[MACE-MPA-0 (machine-learned potential)] L11 PtCu in R-3m, (11-20) surface, 5.5 Å film: surface energy per unit area = 1.82 J m⁻²
[PBE] Zn3Mg2O5 in #12, chlorine replacing oxygen (site 1 of 3), substitution level 1/15: substitutional energy = 4.17 eV